{"formula": "MoZrHfN₃", "sg": "P3m1", "case": "neutral vacant hafnium site (site 1 of 2), simulation box of 48 atoms", "xc": "optB88-vdW", "D(E) averaged from about 0.4 eV below to about 0.4 eV above EF [states/eV per atom]": 0.365}
{"formula": "Sn₄Se₅S₃", "sg": "Cm", "case": "two-dimensional (2D) nanosheet, layer number N = 1", "xc": "HSE06@PBE", "calculated electronic band gap [eV]": 1.5}
{"formula": "Al₂GaPAs₂", "sg": "I-4m2", "xc": "DFT-PBE", "atomic volume [Å³ per atom]": 23}
{"formula": "AlGaInP₃", "sg": "Imm2", "xc": "BLYP+D3", "calculated electronic band gap [eV]": 1.6}
{"formula": "Mn2PdNi", "sg": "P4/mmm", "case": "(110) surface, 6.1 Å film", "xc": "DFT-PBEsol", "D(E) averaged from about 0.2 eV below to about 0.2 eV above EF [states/eV per atom]": 0.640, "spin polarization around the Fermi energy [%]": -22.86, "largest atomic spin magnetic moment [μB]": 3.784}
{"formula": "beta-tin(100) slab", "case": "8.7 Å thick film", "xc": "DFT (LDA)", "work function Φ [eV]": 4.5, "experiment": "work function = 4.4 eV ((100) face)"}
{"formula": "fcc nickel(001) slab", "case": "13.9 Å thick film", "xc": "DFT-PBE", "remark": "doubtful: it includes the strain energy of another functional's geometry", "specific surface energy [J/m²]": 2.3, "experiment": "Ni (Fm-3m): mean surface energy = 2.28 J/m² (crystal-vapor)"}
{"formula": "Ga₂Cs₂TeS₃", "sg": "P1", "xc": "PET-OMat-S+D3(BJ) (machine-learned potential)", "atomic volume [Å³ per atom]": 33}
{"formula": "Al₂InN₃", "sg": "Cm", "case": "neutral vacant indium site (site 1 of 2), simulation box of 36 atoms", "xc": "DFT-PBE", "calculated largest Eg near the Fermi energy [eV]": 1.050, "calculated ε(lowest unoccupied) − ε(highest occupied) [eV]": 0.070}
{"formula": "α-germanium selenide", "case": "two-dimensional (2D) nanosheet, thickness of 2 layers", "xc": "rev-vdW-DF2", "mean nearest-neighbour (NN) spacing [Å]": 2.554, "thickness between the outermost atoms [Å]": 8.119, "average interlayer distance d [Å]": 5.545}
{"formula": "zinc germanium arsenide", "case": "(110)-oriented slab, around 8 angstroms thick, outermost arsenic swapped out for phosphorus", "xc": "DFT-HSE06", "electron affinity [eV]": 4.4}
{"formula": "IrCoSi2", "sg": "P21", "case": "neutral Si-on-Co antisite, 32-atom cell, from the pure elements", "xc": "PET-OMat-S (machine-learned potential)", "ΔEf [eV]": 3.5}
{"formula": "MgAs₂O₆", "sg": "C2/m", "xc": "DFT-PBEsol", "ρ [g/cm³]": 4.006, "mean nearest-neighbour (NN) spacing [Å]": 1.741, "unit cell dimension a [Å]": 9.744, "length of lattice vector b [Å]": 3.704, "lattice constant c [Å]": 6.337, "lattice angle β of the conventional cell [degrees]": 101.7}
{"formula": "Sn₇GeSi₄C₄", "sg": "Cm", "xc": "LAK", "remark": "doubtful: it includes the strain energy of another functional's geometry", "enthalpy of mixing ΔH_mix from the Pmn21 end members Ge₂SiC and Sn₂SiC [meV atom⁻¹]": -1.997}
{"formula": "CrMoSi₂(001) slab", "sg": "P2₁", "case": "14.1 Å thick film", "xc": "DFT-PBE", "total magnetic moment per atom [Bohr magnetons per atom]": 0.2}
{"formula": "BiSbSeTe₂", "sg": "R3m", "case": "two-dimensional (2D) nanosheet, layer number N = 1", "xc": "HSE06@PBE", "calculated smallest valence-to-conduction band gap at the same k-point [eV]": 1.442}
{"formula": "AlGaTa₂(110) slab", "sg": "Pmmm", "case": "9.3 Å thick film", "xc": "DFT-PBEsol", "work function Φ [eV]": 4.8}
{"formula": "YBr", "sg": "P-3m1", "xc": "vdW-DF", "remark": "doubtful: it includes the strain energy of another functional's geometry", "formation energy per atom [eV/atom]": -1.4}
{"formula": "AlIn₂AsSb₂(010) slab", "sg": "Imm2", "case": "13.2 Å thick film", "xc": "HSE06@PBE", "VBM depth below vacuum [eV]": 4.8}
{"formula": "lonsdaleite (C)", "sg": "P63/mmc", "case": "(10-11) surface, 4.8 Å film, hydrogen-capped", "xc": "PET-MAD-S 1.6+D3(BJ) (machine-learned potential)", "surface energy referenced to the bulk and molecular H₂ [J/m²]": -0.704}
{"formula": "InAlCu₂Se₄", "sg": "I-4", "xc": "DFT-PBE", "bulk modulus B0 [GPa]": 58}
{"formula": "VNbTa₂N₄", "sg": "P3m1", "xc": "DFT-PBEsol", "unit cell dimension a [Å]": 2.912, "lattice constant c [Å]": 21.70}
{"formula": "Sn₃Ge₃Si₂", "sg": "Fmm2", "xc": "GFN1-xTB (tight binding)", "bulk modulus B0 [GPa]": 69}
{"formula": "Ti₃HfC₃N", "sg": "R3m", "xc": "DFT-PBEsol", "D(E) averaged from about 0.4 eV below to about 0.4 eV above EF [states/eV per atom]": 0.187}
{"formula": "theta-alumina(110) slab", "case": "11.4 Å thick film", "xc": "HSE06@PBE", "VBM depth below vacuum [eV]": 7.8}
{"formula": "CoPdGeSi", "sg": "P21", "case": "(001) surface, 4.7 Å film", "xc": "MACE-MPA-0 (machine-learned potential)", "specific surface energy [J/m²]": 1.0}
{"formula": "GaCuGe₂O₆", "sg": "R3", "xc": "DFT-r2SCAN", "D(E) averaged from about 0.4 eV below to about 0.4 eV above EF [states/eV per atom]": 0.086}
{"formula": "Cd3S2Se", "sg": "P-3m1", "case": "Bi substituting for S, 25% Bi", "xc": "LAK", "D(E) averaged from about 0.4 eV below to about 0.4 eV above EF [states/eV per atom]": 0.116}
{"formula": "MoW₃Ta", "sg": "Fmm2", "xc": "DFT-r2SCAN", "D(E) averaged from about 0.2 eV below to about 0.2 eV above EF [states/eV per atom]": 0.397}
{"formula": "WHf(100) slab", "sg": "Cmmm", "case": "8.3 Å thick film", "xc": "DFT-r2SCAN", "D(E) averaged from about 0.2 eV below to about 0.2 eV above EF [states/eV per atom]": 1.124}
{"formula": "Fe5PtNi4", "sg": "Pmmm", "case": "(110) surface, 8.4 Å film", "xc": "EAM (force field)", "specific surface energy [J/m²]": 1.8}
{"formula": "Cu₃Au", "sg": "P-6m2", "case": "platinum substituting for gold, 25% Pt-doped", "xc": "PW91", "remark": "doubtful", "D(E) averaged from about 0.4 eV below to about 0.4 eV above EF [states/eV per atom]": 0.330}